Simulation summary

dimerized Si(100) (2×1) with a monolayer of Cl, one on each dimer atom, C atom (in C4H8O; bonded to 2 H and 2 C; one of 2 alike) of reacted butanal (inserted into a surface Si-Si bond), areal coverage of 0.85 per square nanometer
functional: r²SCAN+rVV10
remark: other products may be lower
minimum C–H bond length: 1.09 angstrom
d_max(C–H): 1.10 angstrom
shortest C–C bond length: 1.52 angstrom
longest C–C bond length: 1.53 angstrom
height above the topmost non-hydrogen atom of the adsorbate-free surface: 1.8 angstrom

bare Ir(111), C atom (bonded to 3 H and C; one of 2 alike) of intact adsorbed acetone, coverage 0.98 per nm²
functional: r²SCAN+rVV10
minimum C–H bond length: 1.09 angstrom
d_max(C–H): 1.10 angstrom
interatomic distance between bonded C atoms: 1.48 angstrom
height above the topmost non-hydrogen atom of the adsorbate-free surface: 3.2 angstrom

amorphous Al2O3 with 7.2 OH per nm², C atom (bonded to 3 H and N; one of 6 alike) of intact adsorbed SiH(NMe2)3, coverage 0.90 per nm²
functional: r²SCAN+rVV10
remark: one small patch, and a learned potential made the glass; the surface is metastable, as it has a lower form
minimum C–H bond length: 1.09 angstrom
d_max(C–H): 1.10 angstrom
bonded C–N distance: 1.48 angstrom
height above the topmost non-hydrogen atom of the adsorbate-free surface: 0.4 angstrom

α-cristobalite SiO2(101) slab with single (Q3) silanols at a coverage of 4.9 nm⁻², C atom (in C4H12NSi; bonded to 2 H, N and C; one of 2 alike) of the adsorbed product of the step O-H* + SiH2(NEt2)2 → O-SiH2(NEt2)* + HNEt2, areal coverage of 0.61 per square nanometer
functional: r²SCAN+rVV10
remark: the product may have lower forms
minimum C–H bond length: 1.09 angstrom
d_max(C–H): 1.10 angstrom
bonded C–N distance: 1.49 angstrom
interatomic distance between bonded C atoms: 1.52 angstrom
height above the topmost non-hydrogen atom of the adsorbate-free surface: 1.8 angstrom

bare Ru(0001), C atom (bonded to 2 H, C and Ru; one of 2 alike) of intact adsorbed tricarbonyl(2,3-dimethylbutadiene)ruthenium, coverage 0.99 per nm²
functional: r²SCAN+rVV10
remark: at best metastable, as a reacted form is lower
minimum C–H bond length: 1.08 angstrom
d_max(C–H): 1.09 angstrom
interatomic distance between bonded C atoms: 1.43 angstrom
bonded C–Ru distance: 2.21 angstrom
height above the topmost non-hydrogen atom of the adsorbate-free surface: 4.0 angstrom

clean (110) surface of RuAl, C atom (bonded to 3 H and N; one of 6 alike) of intact adsorbed SiH(NMe2)3, areal coverage of 1.00 per square nanometer
functional: r²SCAN+rVV10
remark: at best metastable, as a reacted form is lower
minimum C–H bond length: 1.09 angstrom
d_max(C–H): 1.10 angstrom
bonded C–N distance: 1.48 angstrom
height above the topmost non-hydrogen atom of the adsorbate-free surface: 3.1 angstrom

bare AlN(10-10), C atom (bonded to 3 H and Al; one of 2 alike) of intact adsorbed AlMe3, coverage 1.08 per nm²
functional: r²SCAN+rVV10
remark: at best metastable, as a reacted form is lower
minimum C–H bond length: 1.09 angstrom
d_max(C–H): 1.10 angstrom
bonded C–Al distance: 1.96 angstrom
height above the topmost non-hydrogen atom of the adsorbate-free surface: 2.9 angstrom

β-Si3N4(0001) termination carrying 6.0 NH2 + 6.0 NH per nm², C atom (in C4H10Ga; bonded to 2 H, C and Ga; one of 2 alike) of the adsorbed product of the step N-H* + GaEt3 → N-GaEt2* + C2H6, areal coverage of 0.67 per square nanometer
functional: r²SCAN+rVV10
remark: the product may have lower forms
minimum C–H bond length: 1.08 angstrom
d_max(C–H): 1.10 angstrom
interatomic distance between bonded C atoms: 1.53 angstrom
bonded C–Ga distance: 1.99 angstrom
height above the topmost non-hydrogen atom of the adsorbate-free surface: 1.4 angstrom

bare Cu(111), C atom (bonded to 3 H and Si; one of 3 alike) of intact adsorbed SiMe3(OMe), coverage 1.14 per nm²
functional: r²SCAN+rVV10
minimum C–H bond length: 1.09 angstrom
d_max(C–H): 1.10 angstrom
bonded C–Si distance: 1.86 angstrom
height above the topmost non-hydrogen atom of the adsorbate-free surface: 3.1 angstrom

OH-terminated m-HfO2(-111) (terminal OH: 2.3 nm⁻², bridging OH: 2.3 nm⁻²), C atom (in C6H18HfN3O3; bonded to 3 H and N; one of 5 alike) of the adsorbed product of the step O-Hf(NMe2)3* + O3 → O-Hf(NMe2)2(NMeCH2-OOOH)* (earlier: Hf(NMe2)4 binds at O-H and loses NMe2 as HNMe2), areal coverage of 0.76 per square nanometer
functional: r²SCAN+rVV10
remark: the product may have lower forms
minimum C–H bond length: 1.08 angstrom
d_max(C–H): 1.10 angstrom
bonded C–N distance: 1.47 angstrom
height above the topmost non-hydrogen atom of the adsorbate-free surface: 1.7 angstrom

amorphous InGaZnO4 with 6.9 OH per nm², C atom (bonded to 3 H and N; one of 10 alike) of intact adsorbed Ta(NMe2)5, coverage 0.86 per nm²
functional: r²SCAN+rVV10
remark: one small patch, and a learned potential made the glass; the surface is metastable, as it has a lower form; at best metastable, as a reacted form is lower
minimum C–H bond length: 1.09 angstrom
d_max(C–H): 1.10 angstrom
bonded C–N distance: 1.44 angstrom
height above the topmost non-hydrogen atom of the adsorbate-free surface: 0.5 angstrom

uncovered (110) face of molybdenum, C atom (in C4H12NSi; bonded to 3 H and N; one of 2 alike) of reacted SiMe3(NMe2) (split into C4H12NSi (on Mo) and CH3 (on Mo)), areal coverage of 0.89 per square nanometer
functional: r²SCAN+rVV10
remark: other products may be lower
minimum C–H bond length: 1.09 angstrom
d_max(C–H): 1.10 angstrom
bonded C–N distance: 1.47 angstrom
height above the topmost non-hydrogen atom of the adsorbate-free surface: 3.0 angstrom

bare (10-10) facet of hexagonal wurtzite ZnO, C atom (in C9H24HfN3; bonded to 3 H and N; one of 3 alike) of the adsorbed product of the step Hf(NEtMe)4 → Hf(NEtMe)3* + NEtMe*, areal coverage of 0.75 per square nanometer
functional: r²SCAN+rVV10
remark: the product may have lower forms
minimum C–H bond length: 1.09 angstrom
d_max(C–H): 1.10 angstrom
bonded C–N distance: 1.48 angstrom
height above the topmost non-hydrogen atom of the adsorbate-free surface: 2.2 angstrom

hydroxylated cubic bixbyite In2O3(111) (3.4 bridging OH/nm²), C atom (in C6H18HfN3; bonded to 3 H and N; one of 6 alike) of the adsorbed product of the step O-H* + Hf(NMe2)4 → O-Hf(NMe2)3* + HNMe2, areal coverage of 0.56 per square nanometer
functional: r²SCAN+rVV10
remark: the product may have lower forms
minimum C–H bond length: 1.09 angstrom
d_max(C–H): 1.10 angstrom
bonded C–N distance: 1.46 angstrom
height above the topmost non-hydrogen atom of the adsorbate-free surface: 2.6 angstrom

bare Ge(100), with buckled dimers (p(2×2)), C atom (in C3H8N; bonded to 3 H and N) of the adsorbed product of the step Hf(NEtMe)4 → Hf(NEtMe)3* + NEtMe*, coverage 0.78 per nm²
functional: r²SCAN+rVV10
remark: the product may have lower forms
minimum C–H bond length: 1.09 angstrom
d_max(C–H): 1.10 angstrom
bonded C–N distance: 1.44 angstrom
height above the topmost non-hydrogen atom of the adsorbate-free surface: 1.5 angstrom

La2O3(0001) (hexagonal phase, clean surface), C atom (in C3H9Si; bonded to 3 H and Si, and to La of the surface) of the adsorbed product of the step SiMe3(NMe2) → SiMe3* + NMe2*, areal coverage of 0.83 per square nanometer
functional: r²SCAN+rVV10
remark: the product may have lower forms
minimum C–H bond length: 1.09 angstrom
d_max(C–H): 1.10 angstrom
bonded C–Si distance: 1.87 angstrom
adsorbate–surface C–La bond length: 3.23 angstrom
height above the topmost non-hydrogen atom of the adsorbate-free surface: 2.6 angstrom